## SnS-type GeS monolayer, at +2% strain along the armchair axis with the other axis held, uniform polarization reversal at fixed lattice
PBEsol results
remark: not checked against measurements
energy barrier ΔE for ferroelectric switching: 127.15 meV per 4-atom cell

## SnS-type GeSe monolayer, at +4% strain along the zigzag axis with the other axis held, uniform polarization reversal at fixed lattice
LDA results
remark: not checked against measurements
energy barrier ΔE for ferroelectric switching: 1.01 meV per 4-atom cell